Simulation summary

pristine Cu(111), band of the C-C stretch of CH bonded to two C and Ru (the higher in wavenumber of 2 such; 2 modes per cell) at the reacting site after the step RuCp2 → Ru(C5H5)* + C5H5*, simulation cell of 0.9 nm² | rev-vdW-DF2 (remark: not checked against measurements; the product may have lower forms) | IR band intensity per simulation cell (electric field along the surface normal): 0.0 km/mol
periclase (magnesium oxide), K_Mg, Δμ_i = 0 for all elements, relative to the elemental phases | HSE06 (remark: not checked against measurements) | formation energy at the VBM for charge state +1: 8.34 eV
bare Rh(111) surface, surface Rh atom (bonded to 9 Rh, and to C of the adsorbate; 0.1 Å above the adsorbate-free surface's top heavy atom; one of 2 alike) beside intact adsorbed Pt(MeCp)Me3, surface concentration Γ = 1.01 nm⁻² | r²SCAN+rVV10 (remark: partly dissociated, with a bond stretched by over 18%) | shortest Rh-Rh bond distance: 2.66 Å | maximum Rh–Rh bond length: 2.75 Å | r(Rh_surf–C_ads): 2.13 Å
cubic gallium phosphide, Zn_i, minimum-energy geometry along the jump path | HSE06 (remark: not checked against measurements) | ΔV_rel (q = +2, E_F = E_V): 17.1 Å^3 | V_rel (q = +2, E_F = CBM): 10.7 Å^3